DFT results

formula, system, functional, remark, result
wurtzite GaN, "Fe–vacancy defect pair (Fe(Ga)–Vac(Ga)), charge -3, spin 5/2, about C1 symmetry, nucleus: Ga with 4 N at 1.85 to 1.99 Å, 3.14 Å from the atom with the most spin", PBEsol on HSE06 geometries, -, quadrupole coupling eQVzz/h of ⁶⁹Ga -24.2 MHz; net spin on the atom (in its Voronoi cell) 0.030 electrons
"slab model of the orthorhombic Pca21 ZrO₂ (001) surface (free-standing, 8 cation layers)", "polar direction c, 27 Å² surface cell with 1 F⁻ attached to the positive face and 1 O exchanged for F on the negative face", r²SCAN+rVV10, "not checked against measurements; rough, as the bare film leaves this phase", "energy change from the bare film (per pair of charges put on the faces, taking up HF and giving off H2O, negative if favorable) -2.115 eV"
"monoclinic HfO₂ (P21/c) alloyed with La and Nb at 12.5% and 12.5% of the metal sites, respectively", "σ = 0, single SQS configuration, Hf₂₄La₄Nb₄O₆₄", r²SCAN+rVV10, not checked against measurements, mean optical permittivity 4.77
reactant complex of the gas-phase abstraction Ru(CH2CHCHCH2)(PhEt) + Cl → Ru(cyclo[C(CHCH3)CHCHCHCHCH])(CH2CHCHCH2) + HCl, doublet; PhEt: ethylbenzene, ωB97X-D3(BJ), -, C-H distance (bond that the reaction breaks) 1.10 Å; C-H Mayer bond order (bond that the reaction breaks) 0.93; Cl-H distance (bond that the reaction forms) 3.05 Å; Cl-H Mayer bond order (bond that the reaction forms) 0.00
AlF adlayer on the Ir(111) surface, simulation cell of 1.03 nm² in the surface plane, rev-vdW-DF2, not checked against measurements, mean adsorption energy per adsorbate (negative if bound) (14.5 per nm²) -3.09 eV; mean adsorption energy per adsorbate (negative if bound) (15.5 per nm²) -2.92 eV
gaseous GaCl2(OtBu)⁺, "doublet, cation of: (tert-butoxo)dichlorogallium", ωB97X-D3(BJ), -, zero-point energy 3.456 eV
hydrogenated amorphous silicon carbonitride (SiCN:H) with 39% H (modelled as Si36N22C28H54), "reaction Si-N + H2 → Si-H + H-N of one molecule with one Si-N bond, at one 1.77 Å bond picked for a low product, with the attacked Si bonded to 1 H, 1 N and 2 C, and the leaving N to 1 H and 2 Si at angles of 114° and 121° to the bond", r²SCAN on r²SCAN+rVV10 geometries, not checked against measurements; the glass is a bond-switching model, energy of the molecule beside the bond before it reacts (relative to the free gas and the empty glass) -0.02 eV
clean Mo(110), "reaction AcOH → C2H3O* + O* + H* (in which further bonds part too; AcOH = acetic acid), lateral cell area 1.12 nm², under 10 Pa of gas", transition-state theory on rev-vdW-DF2//r²SCAN+rVV10, this method missed its lab check on sticking probabilities, log10 of the reaction probability per collision (250 °C) 0.0